Computed values

| formula | symmetry | system | theory | remark | ΔHf [eV atom⁻¹] |
|---|---|---|---|---|---|
| Fe3CoB4 | #31 | - | DFT (PBEsol) | - | -0.45 |
| HfPtS2Te2 | #6 | - | PET-OMAD-S (machine-learned potential) | doubtful: it includes the strain energy of another functional's geometry | -0.73 |
| beta-LuAlB4 | - | - | SevenNet-l3i5 (machine-learned potential) | - | -0.51 |
| LaYAl2O6 | #155 | - | rSCAN | doubtful: it includes the strain energy of another functional's geometry | -3.59 |
| Au3PS3 | R3c | - | PET-MAD-S 1.6 (machine-learned potential) | - | -0.09 |
| BiSbS3 | - | freestanding sheet | MACE-MPA-0 (machine-learned potential) | - | -0.30 |
| weberite-type La3TaO7 | - | - | MACE-MPA-0 (machine-learned potential) | - | -3.56 |
| Si2SnC | #157 | - | DFT (PBEsol) | - | 0.32 |